DFT results

Sc2TeSe2 (C2) / r²SCAN+rVV10 / net spin moment: 0.00 μB per atom
Fe2Al2Ge (C2/m) / r2SCAN meta-GGA / net spin moment: 0.00 μB per atom